Computed values

[rev-vdW-DF2] substitutional B at the Ni site 4.3 Å below the Al-terminated NiAl(100) surface: vertical position of B above the clean surface's outermost atoms = -4.46 angstrom, shift of B from its lattice site = 0.16 angstrom, B–Al nearest-neighbour distance = 2.39 angstrom, B–Ni nearest-neighbour distance = 2.64 angstrom, QTAIM charge of B = -1.85 e, maximum displacement of the host atoms = 0.19 angstrom
[rev-vdW-DF2] transition state for diffusion of B into the N-terminated ε-TaN(10-11) surface, B coverage 1.2 atoms/nm², between the most stable surface site and the most stable subsurface site up to 2.15 Å deep (remark: the saddle leads to a state with a displaced host atom): vertical position of B above the clean surface's outermost atoms = -2.00 angstrom, B–N nearest-neighbour distance = 1.45 angstrom, B–Ta nearest-neighbour distance = 2.11 angstrom, QTAIM charge of B = -0.11 e